Calculated properties

Formula & Functional & r(Bi-H), leaving ligand, reactant geometry [Å] & Total Wiberg-Mayer bond order to the dissociating ligand & Relaxed force constant of the cleaved bond, before cleavage [N/m] & Σq_Bader over the atoms of the leaving ligand, reactant state [e] & Electronic dissociation energy to frozen fragments [kJ mol⁻¹] \\
\hline
gas-phase reaction BiH2 → BiH + H & PBE0-D3(BJ) & 1.788 & 0.99 & 197 & -0.29 & 246 \\